reduced-density amorphous InGaZnO4 (ρ = 5.53 g cm⁻³), O atom (bonded to 3 In and 1 Zn; 2.69 Å from the defect) at an O vacancy holding two H (charge 0; as two H on metals; the missing O was bonded to 3 In and 1 Ga; nearest metals Ga at 1.9 Å, In at 2.3 Å, In at 2.4 Å, In at 2.8 Å and In at 3.6 Å) by r2SCAN (remark: not checked against measurements; a learned potential made the glass; includes a lasting rearrangement of the glass; with the core hole its sign may differ) → initial-state O 1s binding-energy shift (relative to its element's mean in the defect-free film) 0.12 eV, initial-state O 1s binding-energy shift (relative to the same atom without the defect) 0.15 eV
α-cristobalite SiO2(101) with 4.9 single silanols per nm², Si atom (in C4H15HfN2O3Si; bonded to H, O and 2 N) of the adsorbed product of the step Hf-O-H* + SiH(NMe2)3 → Hf-O-SiH(NMe2)2* + HNMe2 (earlier: HfCl4 binds at O-H and loses Cl as HCl, then H2O replaces the grafted group's Cl with OH, releasing HCl (three times)), coverage 0.61 per nm² by PBEsol ΔSCF on r2SCAN+rVV10 geometries (remark: not checked against measurements; the product may have lower forms) → core-level Si 2p3/2 binding-energy shift (relative to Si bonded to H and 3 N in gaseous SiH(NMe2)3) 0.94 eV